First-principles data

We ran DFT-PBEsol on ordered ZnSe0.25Te0.375S0.375 (space group Pm) (remark: doubtful: it includes the strain energy of another functional's geometry) and found that its heat of formation is -0.57 eV per atom.
We ran PET-OMat-S+D3(BJ) (machine-learned potential) on ordered Sc0.75Ga0.25N (space group C2/m) and found that its heat of formation is -1.61 eV per atom.
When AgAl3 (space group C2/m) (starting from the P-1 structure) is calculated with WC, the heat of formation is -0.03 eV per atom.
When ordered Zn0.75Hg0.25Te (space group Amm2) (Imm2-type ordering) is calculated with DFT-PBEsol, the heat of formation is -0.32 eV per atom.
When NaSbN2 (space group R-3m) is calculated with PET-OMat-S (machine-learned potential), the heat of formation is 0.08 eV per atom.
We ran PET-MAD-S 1.6 (machine-learned potential) on TaSiC2 (space group Pm) and found that its heat of formation is -0.09 eV per atom.
When La2YAl3O9 (space group Cmmm) is calculated with optB88-vdW (remark: doubtful: it includes the strain energy of another functional's geometry), the heat of formation is -3.62 eV per atom.
When PbTiO3 (space group R3m) is calculated with MACE-MPA-0 (machine-learned potential), the heat of formation is -2.46 eV per atom. As measured, PbTiO3 (distorted CaTiO3 type, P4mm) has a formation enthalpy of -286.5 kcal/mol (298 K).
When ordered AlP0.8Sb0.1As0.1 (space group Pm) is calculated with DFT-PBE, the heat of formation is -0.54 eV per atom.
We ran DFT (LDA) on ordered Ba0.5Sr0.5ZrO3 (space group Cmmm) (remark: doubtful: it includes the strain energy of another functional's geometry) and found that its heat of formation is -3.66 eV per atom.
When ordered Ba0.5Sr0.5SnSe3 (space group Imm2) is calculated with DFT-PBEsol, the heat of formation is -0.92 eV per atom.
When ReMnAl2Ge2 (space group P-4m2) is calculated with DFT-PBEsol, the heat of formation is -0.12 eV per atom.